Compound & Symmetry & Method & Remark & r2SCAN λ$_{ep}$ at 0.05 e⁻/atom doping & Logarithmic moment ω$_{log}$ of the r2SCAN Eliashberg spectral function at a doping level of 0.05 e⁻/atom [meV] & T$_c$ (anisotropic, r2SCAN, 0.05 e⁻/atom doping) [K] & r2SCAN-calculated critical temperature for superconductivity at an electron doping level of 0.05 per atom [K] \\
\hline
CaAu$_2$O$_4$ & I4$_1$/a & r²SCAN & - & 0.484 & 22.7 & 3.6 & 2.3 \\
tetragonal BiOCl & P4/nmm & r²SCAN & - & 0.31 & 23.5 & 0.2 & 0.1 \\
Bi2SnTe4 & R-3m & r²SCAN & the doped crystal may be unstable & 0.75 & 3.4 & 1.8 & 1.8 \\
SrCaPb & Pnma & r²SCAN & - & 0.17 & 9.1 & 0.0 & 0.0 \\
Bi4SiTe7 & P-3m1 & r²SCAN & the doped crystal may be unstable & 0.61 & 6.7 & 1.8 & 1.7 \\